With rev-vdW-DF2 on r²SCAN+rVV10 geometries, we obtain for one In atom on free-standing monolayer 1T-SnS2 with one S vacancy in the upper face (remark: the same calculation in r2SCAN+rVV10 missed its lab check) an energy relative to an adatom on the pristine sheet (at its deepest site) of -0.27 eV.

With rev-vdW-DF2 on r²SCAN+rVV10 geometries, we obtain for a single Li adatom on freestanding graphene with one C vacancy, lattice expanded 2% in both in-plane directions (remark: the same calculation in r2SCAN+rVV10 missed its lab check) an energy relative to an adatom on the pristine sheet (at its deepest site) of -1.43 eV and an energy relative to an adatom on the pristine sheet (at the transition state for passing through) of 0.95 eV.

Calculations on one Fe atom on a free-standing octahedral (1T) HfS2 monolayer missing one S atom from the upper face and a nearest S atom from the lower face with rev-vdW-DF2 on r²SCAN+rVV10 geometries (remark: the same calculation in r2SCAN+rVV10 missed its lab check) yield an energy relative to an adatom on the pristine sheet (at the transition state for passing through) of 0.89 eV.

Calculations on one C atom on free-standing monolayer 1H-WS2 with one S vacancy in the upper face with rev-vdW-DF2 on r²SCAN+rVV10 geometries (remark: barely checked against measurements) yield an energy relative to an adatom on the pristine sheet (at its deepest site) of -5.29 eV.